Computed values

| Crystal | Symmetry | Method | Result |
|---|---|---|---|
| BaS2 (barium disulfide) | I4/mcm | r²SCAN+rVV10 | electron mass m* in the basal (ab) plane 0.66 m_0; m_e* along c 0.59 m_0 |
| Ag2CrS2F | P-3m1 | DFT-r2SCAN | rigidity modulus 15.0 GPa; elastic modulus (E) 42.6 GPa; Poisson ratio (ν) 0.42; density 5.92 g/cm^3; bulk modulus (K) 83.6 GPa; A_U 4.9 |